| Formula | System | Theory | Remark | log10 of the net turnover frequency in s⁻¹ at 250 °C, neglecting competing reactions | log10 of the net turnover frequency in s⁻¹ at 400 °C, neglecting competing reactions | log10 of the net turnover frequency in s⁻¹ at 550 °C, neglecting competing reactions |
|---|---|---|---|---|---|---|
| bare Mo(110) | reaction [C4H9O3P]H* + MoO2Cl2 → [C4H9O3P]MoO2Cl* + HCl at a full inhibitor layer of butylphosphonic acid (bound by BuPO3H2 → PC4H10O3* + ½ H2; 5.9 per nm²), less one molecule per cell,, 1.54 nm² cell, gas at 10 Pa | transition-state theory on r2SCAN+rVV10 | not checked against measurements; from a constrained structure, not a true saddle; the adsorbed precursor is ionized, so this holds only at about one per cell; the reference layer relaxed to a lower form; with estimated vibrations | -11.1 | -8.9 | -7.4 |